Relaxed structures from a DFT study of Fe on Ga's site next to Ge on Ga's site in GaN (P63mc)

They can include metastable forms and reference structures, such as a clean host or a free molecule. Learned potentials proposed many of the starting structures, and made any amorphous part.

A periodic cell (FeGa148GeN150, net moment 4 μB), relaxed in DD-r2SCAN (18.4% exact exchange):
300
Lattice="15.8551 0 0 -7.9275 13.7309 0 0 0 15.4707" pbc="T T T"
Ga 6.346 1.832 0
Ga 9.493 1.846 0.01
Ga -1.562 4.583 0.002
Ga 7.918 4.584 0.001
Ga 11.081 4.579 0.007
Ga -3.174 7.327 0.003
Ga 3.171 7.326 -0.001
Ga 6.341 7.325 -0.001
Ga 9.51 7.324 -0.001
Ga -4.754 10.065 0.002
Ga -1.587 10.068 -0.001
Ga 4.756 10.064 0.001
Ga -6.328 12.818 -0.001
Ga -0.003 12.815 0.002
Ga 3.177 12.801 0.004
Ga 6.332 12.82 0.001
N 3.179 1.829 1.947
N 6.347 1.832 1.945
N 9.512 1.833 1.947
N 12.678 1.829 1.874
N -1.586 4.575 1.943
N 1.586 4.578 1.941
N 4.757 4.578 1.944
N 7.927 4.578 1.945
N 11.097 4.574 1.944
N -3.172 7.321 1.947
N -0.001 7.322 1.941
N 3.171 7.325 1.945
N 6.342 7.324 1.944
N 9.513 7.322 1.944
N -4.755 10.065 1.947
N -1.585 10.068 1.944
N 1.585 10.07 1.943
N 4.755 10.069 1.945
N 7.927 10.07 1.943
N -6.337 12.809 1.948
N -3.169 12.814 1.944
N 0.001 12.816 1.945
N 3.171 12.816 1.943
N 6.337 12.813 1.943
N 0.007 1.822 2.03
Ga 1.586 0.916 2.583
Ga 4.756 0.915 2.577
Ga 7.922 0.913 2.583
Ga 11.085 0.907 2.577
Ga 14.303 0.91 2.575
Ga 0.01 3.643 2.578
Ga 3.168 3.658 2.573
Ga 6.339 3.662 2.578
Ga 9.507 3.665 2.584
Ga 12.689 3.676 2.573
Ga -1.584 6.406 2.578
Ga 1.585 6.403 2.574
Ga 4.755 6.407 2.577
Ga 7.925 6.41 2.579
Ga 11.098 6.412 2.58
Ga -3.171 9.153 2.58
Ga -0.001 9.151 2.576
Ga 3.17 9.152 2.579
Ga 6.343 9.155 2.578
Ga 9.513 9.155 2.577
Ga -4.756 11.899 2.578
Ga -1.587 11.899 2.578
Ga 1.582 11.897 2.579
Ga 4.759 11.896 2.581
Ga 7.933 11.903 2.576
N 1.595 0.909 4.537
N 4.761 0.914 4.524
N 7.93 0.915 4.525
N 11.101 0.918 4.512
N 14.253 0.913 4.524
N -0.001 3.67 4.533
N 3.171 3.661 4.522
N 6.343 3.662 4.523
N 9.512 3.662 4.524
N 12.682 3.654 4.511
N -1.588 6.407 4.522
N 1.586 6.409 4.521
N 4.757 6.408 4.522
N 7.927 6.408 4.523
N 11.098 6.406 4.523
N -3.171 9.153 4.524
N 0 9.154 4.521
N 3.17 9.155 4.523
N 6.341 9.154 4.523
N 9.512 9.153 4.522
N -4.754 11.897 4.524
N -1.584 11.899 4.523
N 1.586 11.901 4.522
N 4.754 11.898 4.523
N 7.926 11.901 4.523
Ga 0.001 1.83 5.139
Ga 3.173 1.83 5.158
Ga 6.341 1.831 5.157
Ga 9.512 1.832 5.156
Ga 12.684 1.829 5.164
Ga -1.583 4.576 5.155
Ga 1.586 4.578 5.157
Ga 4.754 4.577 5.154
Ga 7.925 4.578 5.158
Ga 11.098 4.576 5.154
Ga -3.171 7.323 5.157
Ga 0 7.322 5.154
Ga 3.17 7.323 5.155
Ga 6.341 7.324 5.156
Ga 9.512 7.324 5.157
Ga -4.756 10.069 5.157
Ga -1.585 10.069 5.156
Ga 1.585 10.068 5.157
Ga 4.756 10.068 5.157
Ga 7.927 10.071 5.156
Ga -6.34 12.814 5.159
Ga -3.171 12.815 5.156
Ga -0.001 12.814 5.158
Ga 3.172 12.814 5.155
Ga 6.34 12.815 5.157
N -0.002 1.83 7.093
N 3.173 1.831 7.103
N 6.343 1.831 7.102
N 9.513 1.831 7.1
N 12.681 1.831 7.104
N -1.589 4.577 7.1
N 1.586 4.578 7.103
N 4.757 4.578 7.099
N 7.928 4.577 7.103
N 11.097 4.577 7.098
N -3.173 7.323 7.101
N -0.001 7.324 7.099
N 3.171 7.324 7.1
N 6.342 7.324 7.101
N 9.512 7.323 7.102
N -4.757 10.068 7.101
N -1.586 10.069 7.101
N 1.585 10.07 7.101
N 4.756 10.07 7.102
N 7.927 10.069 7.101
N -6.342 12.813 7.104
N -3.17 12.815 7.101
N 0 12.816 7.103
N 3.17 12.817 7.099
N 6.34 12.815 7.102
Ga 1.584 0.916 7.73
Ga 4.756 0.915 7.735
Ga 7.926 0.915 7.735
Ga 11.096 0.914 7.736
Ga 14.273 0.916 7.732
Ga 0 3.659 7.73
Ga 3.172 3.662 7.733
Ga 6.34 3.662 7.735
Ga 9.512 3.662 7.735
Ga 12.682 3.664 7.733
Ga -1.586 6.408 7.733
Ga 1.585 6.408 7.733
Ga 4.755 6.408 7.734
Ga 7.926 6.409 7.735
Ga 11.098 6.408 7.734
Ga -3.172 9.154 7.734
Ga -0.001 9.153 7.735
Ga 3.17 9.153 7.735
Ga 6.342 9.154 7.735
Ga 9.512 9.155 7.735
Ga -4.756 11.9 7.735
Ga -1.587 11.9 7.735
Ga 1.585 11.9 7.735
Ga 4.756 11.901 7.735
Ga 7.927 11.9 7.735
N 1.584 0.917 9.676
N 4.757 0.915 9.678
N 7.927 0.916 9.681
N 11.095 0.914 9.68
N 14.269 0.916 9.678
N -0.002 3.661 9.678
N 3.173 3.662 9.675
N 6.341 3.662 9.679
N 9.512 3.662 9.682
N 12.68 3.664 9.676
N -1.587 6.409 9.677
N 1.584 6.411 9.676
N 4.756 6.409 9.678
N 7.927 6.409 9.68
N 11.097 6.407 9.68
N -3.172 9.154 9.679
N -0.001 9.154 9.68
N 3.17 9.155 9.679
N 6.341 9.155 9.68
N 9.512 9.154 9.68
N -4.756 11.9 9.678
N -1.586 11.9 9.68
N 1.586 11.901 9.682
N 4.754 11.902 9.681
N 7.926 11.9 9.678
Ga 0.002 1.831 10.321
Ga 3.17 1.832 10.311
Ga 6.339 1.831 10.313
Ga 9.51 1.831 10.313
Ga 12.683 1.832 10.298
Ga -1.587 4.578 10.307
Ga 1.587 4.578 10.306
Ga 4.754 4.577 10.313
Ga 7.924 4.578 10.312
Ga 11.097 4.578 10.313
Ga -3.171 7.324 10.312
Ga 0 7.322 10.313
Ga 3.17 7.323 10.312
Ga 6.34 7.324 10.313
Ga 9.511 7.325 10.313
Ga -4.757 10.071 10.313
Ga -1.587 10.069 10.313
Ga 1.585 10.068 10.313
Ga 4.756 10.069 10.313
Ga 7.927 10.071 10.314
Ga -6.342 12.817 10.311
Ga -3.173 12.816 10.315
Ga -0.002 12.815 10.313
Ga 3.17 12.815 10.314
Ga 6.343 12.816 10.312
N 3.174 1.833 12.249
N 12.675 1.835 12.242
N 1.591 4.581 12.243
N -6.342 12.811 12.249
N -0.004 1.83 12.269
N 6.344 1.832 12.258
N 9.513 1.831 12.264
N -1.6 4.579 12.25
N 4.757 4.579 12.257
N 7.926 4.578 12.258
N 11.097 4.576 12.266
N -3.174 7.325 12.256
N -0.002 7.322 12.258
N 3.171 7.326 12.256
N 6.341 7.325 12.258
N 9.512 7.324 12.259
N -4.757 10.068 12.257
N -1.586 10.069 12.258
N 1.585 10.071 12.259
N 4.755 10.071 12.257
N 7.926 10.071 12.259
N -3.172 12.816 12.259
N -0.001 12.816 12.259
N 3.17 12.821 12.267
N 6.34 12.818 12.258
Ga 1.595 0.91 12.908
Ga 4.753 0.917 12.894
Ga 7.923 0.914 12.89
Ga 11.1 0.921 12.873
Ga 14.259 0.919 12.884
Ga 0.002 3.676 12.89
Ga 3.168 3.66 12.891
Ga 6.338 3.662 12.891
Ga 9.507 3.665 12.89
Ga 12.684 3.657 12.869
Ga -1.589 6.408 12.891
Ga 1.586 6.405 12.892
Ga 4.755 6.408 12.892
Ga 7.925 6.41 12.89
Ga 11.098 6.412 12.89
Ga -3.173 9.155 12.891
Ga -0.002 9.152 12.891
Ga 3.171 9.153 12.892
Ga 6.342 9.156 12.891
Ga 9.512 9.157 12.891
Ga -4.759 11.901 12.895
Ga -1.589 11.9 12.892
Ga 1.582 11.9 12.89
Ga 4.76 11.899 12.893
Ga 7.931 11.906 12.891
N 1.669 0.865 14.817
N 4.781 0.914 14.836
N 7.94 0.915 14.836
N 14.125 0.912 14.821
N 3.172 3.662 14.834
N 6.343 3.663 14.837
N 9.508 3.665 14.837
N -0.009 3.753 14.793
N -1.605 6.412 14.836
N 1.592 6.422 14.835
N 4.758 6.41 14.836
N 7.927 6.41 14.836
N 11.101 6.397 14.837
N -3.171 9.15 14.836
N -0.001 9.155 14.836
N 3.171 9.157 14.836
N 6.343 9.156 14.836
N 9.511 9.154 14.837
N -4.746 11.88 14.837
N -1.581 11.898 14.837
N 1.59 11.91 14.837
N 4.75 11.892 14.837
N 7.92 11.914 14.836
N 11.123 0.951 14.858
N 12.673 3.596 14.855
Fe 0.032 1.854 15.448
Ga 3.177 1.821 15.467
Ge 12.676 1.819 15.462
Ga 1.577 4.578 15.462
Ga 4.75 4.576 15.469
Ga -0.001 7.318 15.465
Ga 1.585 10.068 15.468
Ga 7.926 10.078 15.469
Ga -3.172 12.815 15.468

A periodic cell (FeGa148GeN150, charge +1, net moment 5 μB), relaxed in r2SCAN:
300
Lattice="15.919 0 0 -7.9595 13.7863 0 0 0 15.5531" pbc="T T T"
Fe -0.001 1.826 0.003
Ga 3.192 1.835 0.009
Ga 6.37 1.839 0.002
Ga 9.547 1.839 0.002
Ga 12.725 1.836 0.009
Ga -1.613 4.609 0.001
Ga 1.61 4.609 0.001
Ga 4.781 4.598 0.004
Ga 7.958 4.597 0.001
Ga 11.135 4.598 0.004
Ga -3.192 7.359 0.004
Ga -0.001 7.36 0.007
Ga 3.189 7.359 0.004
Ga 6.368 7.353 0.002
Ga 9.548 7.353 0.002
Ga -4.777 10.108 0.001
Ga -1.594 10.112 0.001
Ga 1.591 10.112 0.001
Ga 4.775 10.108 0.001
Ga 7.958 10.106 0.002
Ga -6.367 12.856 0.006
Ga -3.184 12.866 0.002
Ga -0.001 12.867 0.001
Ga 3.181 12.866 0.002
Ga 6.365 12.856 0.006
N -1.587 4.592 1.942
N 1.584 4.592 1.942
N -0.001 1.841 1.956
N 3.183 1.838 1.955
N 6.366 1.839 1.954
N 9.55 1.839 1.954
N 12.733 1.838 1.955
N 4.772 4.595 1.953
N 7.958 4.595 1.953
N 11.144 4.595 1.953
N -3.184 7.351 1.954
N -0.001 7.352 1.954
N 3.182 7.351 1.954
N 6.366 7.352 1.954
N 9.55 7.352 1.954
N -4.777 10.109 1.953
N -1.593 10.109 1.953
N 1.591 10.109 1.953
N 4.774 10.109 1.953
N 7.958 10.11 1.954
N -6.369 12.867 1.955
N -3.185 12.867 1.953
N -0.001 12.867 1.953
N 3.183 12.867 1.953
N 6.366 12.867 1.955
Ga 1.596 0.915 2.596
Ga 4.778 0.917 2.595
Ga 7.958 0.919 2.593
Ga 11.138 0.917 2.595
Ga 14.321 0.915 2.596
Ga -0.001 3.679 2.601
Ga 3.183 3.675 2.594
Ga 6.367 3.676 2.594
Ga 9.549 3.676 2.594
Ga 12.733 3.675 2.594
Ga -1.593 6.436 2.593
Ga 1.59 6.436 2.593
Ga 4.775 6.434 2.594
Ga 7.958 6.433 2.593
Ga 11.141 6.434 2.595
Ga -3.185 9.192 2.594
Ga -0.001 9.194 2.594
Ga 3.182 9.192 2.594
Ga 6.366 9.19 2.594
Ga 9.55 9.19 2.594
Ga -4.775 11.946 2.595
Ga -1.593 11.948 2.593
Ga 1.59 11.948 2.593
Ga 4.772 11.946 2.595
Ga 7.958 11.946 2.596
N 1.591 0.919 4.548
N 4.774 0.919 4.547
N 7.958 0.919 4.546
N 11.142 0.919 4.547
N 14.325 0.919 4.548
N -0.001 3.678 4.549
N 3.181 3.677 4.545
N 6.366 3.677 4.546
N 9.55 3.677 4.546
N 12.735 3.677 4.545
N -1.593 6.432 4.544
N 1.59 6.432 4.544
N 4.774 6.433 4.546
N 7.958 6.433 4.546
N 11.142 6.433 4.547
N -3.185 9.19 4.546
N -0.001 9.19 4.547
N 3.182 9.19 4.546
N 6.366 9.191 4.546
N 9.55 9.191 4.546
N -4.777 11.948 4.547
N -1.593 11.948 4.546
N 1.591 11.948 4.546
N 4.774 11.948 4.547
N 7.958 11.948 4.548
Ga -0.001 1.836 5.183
Ga 3.184 1.838 5.186
Ga 6.367 1.838 5.185
Ga 9.549 1.838 5.185
Ga 12.732 1.838 5.186
Ga -1.596 4.597 5.186
Ga 1.593 4.597 5.186
Ga 4.775 4.596 5.184
Ga 7.958 4.596 5.185
Ga 11.141 4.596 5.184
Ga -3.186 7.353 5.184
Ga -0.001 7.353 5.184
Ga 3.183 7.353 5.184
Ga 6.367 7.353 5.184
Ga 9.549 7.353 5.184
Ga -4.777 10.109 5.185
Ga -1.593 10.111 5.185
Ga 1.591 10.111 5.185
Ga 4.775 10.109 5.185
Ga 7.958 10.109 5.184
Ga -6.368 12.865 5.186
Ga -3.184 12.866 5.185
Ga -0.001 12.867 5.184
Ga 3.182 12.866 5.185
Ga 6.366 12.865 5.186
N -0.001 1.837 7.139
N 3.182 1.839 7.141
N 6.366 1.839 7.138
N 9.55 1.839 7.138
N 12.734 1.839 7.141
N -1.594 4.596 7.141
N 1.592 4.596 7.141
N 4.774 4.595 7.139
N 7.958 4.596 7.138
N 11.143 4.595 7.139
N -3.184 7.353 7.139
N -0.001 7.352 7.14
N 3.182 7.353 7.139
N 6.366 7.353 7.138
N 9.55 7.353 7.138
N -4.777 10.11 7.139
N -1.593 10.11 7.138
N 1.591 10.11 7.138
N 4.774 10.11 7.139
N 7.958 10.11 7.138
N -6.369 12.868 7.141
N -3.185 12.867 7.139
N -0.001 12.867 7.138
N 3.183 12.867 7.139
N 6.366 12.868 7.141
Ga 1.592 0.918 7.774
Ga 4.777 0.918 7.775
Ga 7.958 0.919 7.775
Ga 11.14 0.918 7.775
Ga 14.325 0.918 7.774
Ga -0.001 3.676 7.761
Ga 3.185 3.677 7.774
Ga 6.367 3.676 7.775
Ga 9.549 3.676 7.775
Ga 12.731 3.677 7.774
Ga -1.594 6.437 7.774
Ga 1.591 6.437 7.774
Ga 4.776 6.435 7.774
Ga 7.958 6.434 7.775
Ga 11.141 6.435 7.774
Ga -3.185 9.192 7.775
Ga -0.001 9.194 7.774
Ga 3.183 9.192 7.775
Ga 6.366 9.191 7.775
Ga 9.55 9.191 7.775
Ga -4.776 11.947 7.776
Ga -1.593 11.949 7.775
Ga 1.59 11.949 7.775
Ga 4.773 11.947 7.776
Ga 7.958 11.946 7.775
N 1.587 0.922 9.738
N 4.774 0.92 9.73
N 7.958 0.92 9.73
N 11.143 0.92 9.73
N 14.329 0.922 9.738
N -0.001 3.678 9.724
N 3.179 3.678 9.737
N 6.365 3.677 9.731
N 9.551 3.677 9.731
N 12.737 3.678 9.737
N -1.593 6.431 9.737
N 1.59 6.431 9.737
N 4.774 6.434 9.73
N 7.958 6.434 9.73
N 11.142 6.434 9.73
N -3.185 9.19 9.731
N -0.001 9.191 9.73
N 3.182 9.19 9.731
N 6.366 9.191 9.73
N 9.55 9.191 9.73
N -4.778 11.95 9.731
N -1.593 11.949 9.73
N 1.591 11.949 9.73
N 4.775 11.95 9.731
N 7.958 11.948 9.73
Ga -0.001 1.843 10.344
Ga -1.591 4.595 10.341
Ga 1.589 4.595 10.341
Ga 3.187 1.836 10.365
Ga 6.368 1.838 10.367
Ga 9.549 1.838 10.367
Ga 12.729 1.836 10.364
Ga 4.778 4.599 10.365
Ga 7.958 4.597 10.367
Ga 11.139 4.599 10.365
Ga -3.189 7.355 10.365
Ga -0.001 7.359 10.365
Ga 3.186 7.355 10.365
Ga 6.368 7.354 10.367
Ga 9.549 7.354 10.367
Ga -4.778 10.11 10.367
Ga -1.594 10.112 10.367
Ga 1.591 10.112 10.367
Ga 4.775 10.11 10.367
Ga 7.958 10.109 10.367
Ga -6.37 12.864 10.365
Ga -3.184 12.867 10.367
Ga -0.001 12.868 10.368
Ga 3.182 12.867 10.367
Ga 6.367 12.864 10.365
N 3.183 1.84 12.321
N 6.365 1.84 12.321
N 9.551 1.84 12.321
N 12.734 1.84 12.321
N -0.001 1.905 12.342
N -1.541 4.567 12.337
N 1.539 4.567 12.337
N 4.761 4.597 12.321
N 7.958 4.596 12.321
N 11.155 4.597 12.321
N -3.179 7.342 12.321
N 3.177 7.342 12.321
N -0.001 7.353 12.321
N 6.365 7.352 12.321
N 9.552 7.352 12.321
N -4.778 10.11 12.321
N -1.594 10.109 12.321
N 1.592 10.109 12.321
N 4.775 10.11 12.321
N 7.958 10.112 12.322
N -6.377 12.879 12.321
N -3.187 12.868 12.322
N -0.001 12.868 12.322
N 3.185 12.868 12.321
N 6.374 12.879 12.321
Ga 1.611 0.914 12.968
Ga 4.782 0.916 12.962
Ga 7.958 0.919 12.96
Ga 11.135 0.916 12.962
Ga 14.305 0.915 12.968
Ge -0.001 3.685 12.955
Ga 3.197 3.663 12.969
Ga 6.367 3.676 12.96
Ga 9.55 3.676 12.96
Ga 12.72 3.663 12.969
Ga 4.777 6.436 12.964
Ga 7.958 6.435 12.961
Ga 11.14 6.436 12.964
Ga -1.588 6.455 12.97
Ga 1.586 6.455 12.97
Ga -3.185 9.192 12.96
Ga -0.001 9.2 12.962
Ga 3.183 9.192 12.96
Ga 6.367 9.191 12.961
Ga 9.549 9.191 12.961
Ga -4.777 11.949 12.961
Ga -1.593 11.949 12.961
Ga 1.591 11.949 12.961
Ga 4.774 11.949 12.961
Ga 7.958 11.945 12.964
N -0.001 3.705 14.834
N 1.604 0.912 14.911
N 4.777 0.92 14.914
N 7.958 0.919 14.913
N 11.139 0.92 14.914
N 14.313 0.912 14.911
N 3.181 3.675 14.913
N 6.365 3.677 14.912
N 9.551 3.677 14.912
N 12.735 3.675 14.913
N -1.594 6.438 14.913
N 1.591 6.438 14.913
N 4.774 6.433 14.915
N 7.958 6.434 14.913
N 11.142 6.433 14.915
N -3.185 9.191 14.912
N -0.001 9.191 14.913
N 3.182 9.191 14.912
N 6.366 9.19 14.914
N 9.55 9.19 14.914
N -4.776 11.946 14.913
N -1.593 11.948 14.913
N 1.591 11.948 14.913
N 4.774 11.946 14.913
N 7.958 11.948 14.915

A periodic cell (FeGa148GeN150, net moment 4 μB), relaxed in r2SCAN:
300
Lattice="15.919 0 0 -7.9595 13.7863 0 0 0 15.5531" pbc="T T T"
Ga 3.189 1.832 -0.001
Ga 6.371 1.84 0.001
Ga 9.531 1.854 0.01
Ga -1.567 4.597 0.003
Ga 4.771 4.596 -0.001
Ga 7.95 4.602 0.002
Ga 11.125 4.598 0.008
Ga -3.186 7.355 0.004
Ga 3.184 7.354 0
Ga 6.366 7.356 0
Ga 9.549 7.354 0
Ga -4.773 10.107 0.002
Ga -1.593 10.109 0
Ga 1.592 10.109 -0.001
Ga 4.775 10.105 0.001
Ga 7.958 10.119 -0.001
Ga -6.357 12.872 0
Ga -3.185 12.867 -0.002
Ga -0.003 12.866 0.003
Ga 3.189 12.852 0.006
Ga 6.36 12.872 0.004
N 12.73 1.836 1.888
N 1.592 4.595 1.95
N 0.006 1.828 2.015
N 3.191 1.837 1.957
N 6.372 1.839 1.955
N 9.55 1.841 1.956
N -1.591 4.592 1.952
N 4.776 4.596 1.953
N 7.959 4.597 1.954
N 11.142 4.593 1.954
N -3.184 7.35 1.956
N -0.001 7.351 1.95
N 3.183 7.353 1.954
N 6.367 7.354 1.953
N 9.551 7.352 1.953
N -4.774 10.106 1.956
N -1.592 10.108 1.953
N 1.592 10.11 1.952
N 4.774 10.109 1.954
N 7.959 10.111 1.953
N -6.363 12.861 1.956
N -3.182 12.866 1.953
N 0.001 12.867 1.955
N 3.184 12.867 1.953
N 6.363 12.864 1.952
Ga 1.592 0.919 2.596
Ga 4.775 0.919 2.593
Ga 7.954 0.917 2.597
Ga 11.128 0.911 2.592
Ga 14.36 0.912 2.59
Ga 0.009 3.656 2.589
Ga 3.181 3.673 2.589
Ga 6.364 3.677 2.593
Ga 9.546 3.68 2.599
Ga 12.74 3.691 2.589
Ga -1.59 6.432 2.592
Ga 1.591 6.428 2.589
Ga 4.774 6.433 2.591
Ga 7.957 6.436 2.594
Ga 11.142 6.438 2.595
Ga -3.183 9.19 2.594
Ga -0.001 9.188 2.591
Ga 3.183 9.188 2.593
Ga 6.368 9.192 2.593
Ga 9.551 9.192 2.592
Ga -4.775 11.947 2.593
Ga -1.594 11.946 2.593
Ga 1.588 11.944 2.594
Ga 4.778 11.944 2.596
Ga 7.964 11.95 2.591
N 4.779 0.918 4.547
N 7.961 0.918 4.548
N 11.145 0.922 4.535
N 14.312 0.917 4.546
N 3.184 3.676 4.545
N 6.368 3.676 4.546
N 9.55 3.677 4.547
N 12.734 3.669 4.534
N -1.594 6.432 4.545
N 1.592 6.434 4.544
N 4.776 6.434 4.545
N 7.959 6.434 4.546
N 11.143 6.432 4.546
N -3.184 9.189 4.547
N 0 9.19 4.544
N 3.183 9.191 4.546
N 6.367 9.191 4.546
N 9.551 9.19 4.546
N -4.774 11.945 4.547
N -1.591 11.947 4.546
N 1.592 11.949 4.546
N 4.774 11.946 4.546
N 7.958 11.949 4.546
N 1.599 0.913 4.557
N -0.001 3.682 4.552
Ga 0 1.837 5.171
Ga 3.185 1.837 5.185
Ga 6.367 1.838 5.186
Ga 9.55 1.839 5.185
Ga 12.735 1.836 5.191
Ga -1.589 4.594 5.183
Ga 1.592 4.595 5.185
Ga 4.773 4.595 5.183
Ga 7.956 4.597 5.187
Ga 11.143 4.595 5.183
Ga -3.184 7.352 5.185
Ga 0 7.351 5.183
Ga 3.183 7.352 5.183
Ga 6.366 7.353 5.185
Ga 9.55 7.353 5.186
Ga -4.776 10.109 5.185
Ga -1.592 10.109 5.185
Ga 1.591 10.108 5.185
Ga 4.775 10.108 5.186
Ga 7.959 10.111 5.184
Ga -6.366 12.866 5.187
Ga -3.184 12.867 5.185
Ga -0.001 12.866 5.187
Ga 3.184 12.866 5.184
Ga 6.366 12.866 5.186
N -0.002 1.837 7.131
N 3.185 1.838 7.139
N 6.368 1.839 7.139
N 9.551 1.838 7.137
N 12.732 1.839 7.141
N -1.595 4.595 7.136
N 1.592 4.596 7.139
N 4.776 4.596 7.136
N 7.959 4.596 7.139
N 11.142 4.595 7.135
N -3.185 7.352 7.138
N -0.001 7.353 7.136
N 3.183 7.353 7.136
N 6.367 7.353 7.138
N 9.551 7.353 7.139
N -4.776 10.109 7.138
N -1.592 10.11 7.138
N 1.591 10.11 7.138
N 4.775 10.111 7.139
N 7.959 10.11 7.138
N -6.368 12.865 7.141
N -3.184 12.867 7.138
N 0 12.867 7.139
N 3.183 12.868 7.136
N 6.366 12.867 7.139
Ga 1.59 0.92 7.773
Ga 4.775 0.919 7.777
Ga 7.958 0.919 7.777
Ga 11.141 0.918 7.778
Ga 14.33 0.919 7.774
Ga -0.001 3.674 7.773
Ga 3.184 3.676 7.775
Ga 6.366 3.677 7.777
Ga 9.551 3.677 7.777
Ga 12.734 3.678 7.775
Ga -1.592 6.434 7.774
Ga 1.591 6.434 7.775
Ga 4.775 6.434 7.776
Ga 7.958 6.435 7.777
Ga 11.142 6.434 7.776
Ga -3.185 9.191 7.776
Ga -0.001 9.19 7.777
Ga 3.183 9.19 7.777
Ga 6.367 9.191 7.777
Ga 9.551 9.192 7.777
Ga -4.776 11.948 7.777
Ga -1.593 11.948 7.777
Ga 1.591 11.948 7.777
Ga 4.775 11.949 7.778
Ga 7.959 11.948 7.777
N 1.59 0.92 9.727
N 4.776 0.919 9.729
N 7.959 0.92 9.731
N 11.14 0.918 9.731
N 14.327 0.92 9.729
N -0.002 3.676 9.728
N 3.185 3.677 9.725
N 6.367 3.677 9.73
N 9.551 3.677 9.732
N 12.731 3.678 9.727
N -1.593 6.435 9.728
N 1.591 6.436 9.727
N 4.775 6.435 9.729
N 7.959 6.435 9.731
N 11.142 6.433 9.731
N -3.185 9.191 9.729
N -0.001 9.191 9.731
N 3.183 9.192 9.73
N 6.367 9.192 9.73
N 9.55 9.192 9.731
N -4.775 11.948 9.729
N -1.592 11.948 9.731
N 1.592 11.949 9.732
N 4.774 11.95 9.733
N 7.958 11.949 9.73
Ga 0.002 1.838 10.374
Ga 3.183 1.839 10.367
Ga 6.365 1.839 10.369
Ga 9.549 1.839 10.368
Ga 12.735 1.839 10.355
Ga -1.593 4.597 10.362
Ga 1.594 4.596 10.362
Ga 4.774 4.596 10.369
Ga 7.956 4.597 10.368
Ga 11.142 4.597 10.368
Ga -3.184 7.354 10.367
Ga 0 7.352 10.368
Ga 3.183 7.353 10.368
Ga 6.366 7.354 10.369
Ga 9.55 7.355 10.369
Ga -4.776 10.111 10.369
Ga -1.593 10.11 10.369
Ga 1.591 10.109 10.369
Ga 4.775 10.11 10.368
Ga 7.959 10.112 10.37
Ga -6.367 12.869 10.368
Ga -3.185 12.868 10.37
Ga -0.002 12.867 10.368
Ga 3.183 12.867 10.37
Ga 6.368 12.869 10.369
N -0.003 1.837 12.331
N 3.186 1.841 12.315
N 6.369 1.839 12.322
N 9.551 1.839 12.328
N 12.728 1.841 12.309
N -1.605 4.597 12.316
N 1.597 4.599 12.309
N 4.776 4.597 12.321
N 7.958 4.597 12.322
N 11.142 4.595 12.329
N -3.186 7.354 12.321
N -0.002 7.351 12.323
N 3.184 7.355 12.321
N 6.367 7.355 12.322
N 9.551 7.353 12.323
N -4.776 10.11 12.321
N -1.593 10.11 12.322
N 1.591 10.112 12.323
N 4.775 10.112 12.322
N 7.958 10.113 12.324
N -6.367 12.864 12.316
N -3.184 12.868 12.323
N -0.001 12.868 12.323
N 3.183 12.873 12.331
N 6.366 12.871 12.325
Ga 11.145 0.924 12.941
Ga 12.735 3.672 12.938
Ga 1.599 0.915 12.976
Ga 4.773 0.921 12.964
Ga 7.955 0.918 12.959
Ga 14.319 0.924 12.956
Ga 0.002 3.688 12.957
Ga 3.182 3.675 12.96
Ga 6.364 3.677 12.961
Ga 9.545 3.68 12.96
Ga -1.595 6.434 12.96
Ga 1.593 6.431 12.961
Ga 4.774 6.434 12.961
Ga 7.957 6.436 12.96
Ga 11.143 6.438 12.959
Ga -3.186 9.192 12.961
Ga -0.002 9.189 12.96
Ga 3.184 9.191 12.961
Ga 6.367 9.193 12.961
Ga 9.551 9.194 12.961
Ga -4.778 11.949 12.964
Ga -1.595 11.948 12.961
Ga 1.588 11.948 12.96
Ga 4.778 11.948 12.962
Ga 7.962 11.954 12.96
N 1.66 0.88 14.9
N 4.797 0.918 14.915
N 7.971 0.918 14.914
N 14.204 0.927 14.909
N 11.167 0.953 14.935
N 12.726 3.613 14.933
N -0.007 3.746 14.876
N 3.185 3.677 14.912
N 6.369 3.678 14.915
N 9.546 3.68 14.915
N -1.609 6.433 14.914
N 1.597 6.443 14.913
N 4.777 6.436 14.914
N 7.959 6.436 14.914
N 11.146 6.423 14.915
N -3.184 9.187 14.914
N -0.001 9.191 14.914
N 3.184 9.194 14.914
N 6.368 9.194 14.914
N 9.55 9.192 14.915
N -4.767 11.932 14.915
N -1.588 11.947 14.915
N 4.771 11.942 14.915
N 1.596 11.958 14.915
N 7.952 11.964 14.914
Ge 12.729 1.827 15.547
Fe 0.037 1.861 15.532
Ga 1.585 4.593 15.546
Ga -0.001 7.347 15.548
